{"compound": "RuCaBa2O6", "space_group": "I4/m, #87", "system": "neutral Ca antisite on the Ba site, 30-atom cell", "method": "PBEsol", "remark": "not the ground state", "DOS within ~0.4 eV of EF [states/eV per atom]": 0.405, "maximum local spin moment [μ_B]": 1.069}
{"compound": "Ti5Si3 (pentatitanium trisilicide)", "space_group": "P6_3/mcm, #193", "system": "Co substitutional on Ti (15-fold site), 1 in 20", "method": "mBEEF", "DOS within ~0.4 eV of EF [states/eV per atom]": 0.705}
{"compound": "NiNbSi", "space_group": "P4/nmm, #129", "method": "r2SCAN+rVV10", "DOS within ~0.4 eV of EF [states/eV per atom]": 0.658}
{"compound": "BaSrGa2Al2", "space_group": "P4mm", "system": "Ge substituting for Ga (site 1 of 2), 1 in 8", "method": "r2SCAN", "DOS within ~0.4 eV of EF [states/eV per atom]": 0.319}
{"compound": "AlLa3O", "space_group": "Pm-3m, #221", "method": "MS0", "DOS within ~0.4 eV of EF [states/eV per atom]": 0.637}
{"compound": "Pt3CoTi4Si4", "space_group": "Pm, #6", "system": "neutral Ti antisite on the Pt site (site 3 of 3), 24-atom cell", "method": "AM05", "DOS within ~0.4 eV of EF [states/eV per atom]": 0.648}
{"compound": "D022 titanium trialuminide", "method": "mBEEF", "DOS within ~0.4 eV of EF [states/eV per atom]": 0.442}
{"compound": "In5Sn2Bi4", "space_group": "P2/m", "method": "HSE06", "DOS within ~0.4 eV of EF [states/eV per atom]": 0.448}
{"compound": "In3Pt2", "space_group": "P-3m1, #164", "system": "Ta substitutional on In (6-fold site), 1 in 18", "method": "r2SCAN", "DOS within ~0.4 eV of EF [states/eV per atom]": 0.287}
{"compound": "BiIn2Ca", "space_group": "P4/mmm, #123", "system": "neutral Ca self-interstitial, 32-atom cell", "method": "PBEsol", "DOS within ~0.4 eV of EF [states/eV per atom]": 0.425}
{"compound": "TiN (titanium mononitride)", "system": "Pt substitutional on Ti, 1 in 27", "method": "vdW-DF3-opt2", "DOS within ~0.4 eV of EF [states/eV per atom]": 0.467}
{"compound": "HfZr4NbN6", "space_group": "P3m1", "system": "Se substituting for N (site 6 of 6), 1 in 18", "method": "r2SCAN", "DOS within ~0.4 eV of EF [states/eV per atom]": 0.327}
{"compound": "Nb2TaTiN4", "space_group": "P4mm, #99", "system": "neutral N vacancy (next to 1 Nb, 1 Ta and 4 Ti), 32-atom cell", "method": "HSE06", "DOS within ~0.4 eV of EF [states/eV per atom]": 0.373}
{"compound": "PtRhMo2", "space_group": "P4/mmm, #123", "system": "neutral Pt antisite on the Rh site, 32-atom cell", "method": "r2SCAN", "DOS within ~0.4 eV of EF [states/eV per atom]": 0.705}
{"compound": "Mo2WNbSe8", "space_group": "Imm2, #44", "system": "neutral Se vacancy (site 4 of 4), 24-atom cell", "method": "r2SCAN+rVV10", "remark": "doubtful: the average over energy may be far from the value at the Fermi level itself, and can even change the other way", "DOS within ~0.4 eV of EF [states/eV per atom]": 0.168}
{"compound": "Al6Au2Ba2Si3", "space_group": "I4mm, #107", "system": "neutral Si vacancy (site 2 of 3), 26-atom cell", "method": "r2SCAN", "DOS within ~0.4 eV of EF [states/eV per atom]": 0.258}
{"compound": "Ta2Se", "space_group": "P4/nmm", "system": "Ge substituting for Ta (13-fold site), 12.5% Ge", "method": "optB88-vdW", "DOS within ~0.4 eV of EF [states/eV per atom]": 0.541}
{"compound": "Ru3Nb2Ca", "space_group": "P4/mmm, #123", "system": "Mo substitutional on Nb, 1 in 8", "method": "PBEsol", "DOS within ~0.4 eV of EF [states/eV per atom]": 0.834}
{"compound": "AlCoY2", "space_group": "P4/mmm, #123", "system": "Hg substitutional on Al, 1 in 8", "method": "HSE06", "DOS within ~0.4 eV of EF [states/eV per atom]": 0.403, "DOS spin polarization near EF [%]": 19.11, "total spin magnetic moment of the cell [μ_B]": 7.751, "maximum local spin moment [μ_B]": 1.793}
{"compound": "CoIrFe4Si2", "space_group": "P-4m2, #115", "method": "r2SCAN", "DOS within ~0.4 eV of EF [states/eV per atom]": 0.442, "DOS spin polarization near EF [%]": -3.10, "maximum local spin moment [μ_B]": 2.939}
{"compound": "VMo3S6Se2", "space_group": "Cm, #8", "system": "neutral Se vacancy (site 2 of 2), 24-atom cell", "method": "r2SCAN", "DOS within ~0.4 eV of EF [states/eV per atom]": 0.333}
{"compound": "In4Zn3AgBa2", "space_group": "P-4m2, #115", "method": "HSE06", "DOS within ~0.4 eV of EF [states/eV per atom]": 0.458}
{"compound": "Cr3Hf2Si", "space_group": "P6_3/mmc, #194", "system": "Y substitutional on Hf, 8.33% Y", "method": "r2SCAN+SOC", "DOS within ~0.4 eV of EF [states/eV per atom]": 0.896}
{"compound": "Zn3Zr3N", "space_group": "Fd-3m, #227", "system": "Li substitutional on Zn (6-fold site), 1 in 12", "method": "HSE12s", "DOS within ~0.4 eV of EF [states/eV per atom]": 0.608}
{"compound": "Sc3PTe", "space_group": "P-1, #2", "system": "neutral Sc vacancy (site 1 of 3), 30-atom cell", "method": "HISS", "DOS within ~0.4 eV of EF [states/eV per atom]": 0.504}
{"compound": "GaZnNi", "space_group": "P4_2/mmc, #131", "system": "Fe substitutional on Ni, 12.5% Fe", "method": "PBEsol", "DOS within ~0.4 eV of EF [states/eV per atom]": 0.402}
{"compound": "HfRhCuZn", "space_group": "F222", "method": "r2SCAN", "DOS within ~0.4 eV of EF [states/eV per atom]": 0.465}
{"compound": "BiSnIn2Au2", "space_group": "Cm, #8", "method": "HSEsol", "DOS within ~0.4 eV of EF [states/eV per atom]": 0.358, "mixing energy relative to AuInBi and AuInSn in the R-3m structure [meV/atom]": 4.632}
{"compound": "Ga2Au2Sr", "space_group": "P4/nmm, #129", "method": "optB88-vdW", "DOS within ~0.4 eV of EF [states/eV per atom]": 0.445}
{"compound": "Zn9Ru2La3", "space_group": "C2/m, #12", "method": "optB88-vdW", "DOS within ~0.4 eV of EF [states/eV per atom]": 0.651}
{"compound": "Au6LaSi2", "space_group": "P4/mmm, #123", "system": "In substitutional on Si, 1 in 8", "method": "r2SCAN", "DOS within ~0.4 eV of EF [states/eV per atom]": 0.338}
{"compound": "Ti3Ag3S8", "space_group": "R-3m", "system": "neutral Ag vacancy (6-fold site), 28-atom cell", "method": "HSE06", "DOS within ~0.4 eV of EF [states/eV per atom]": 0.176}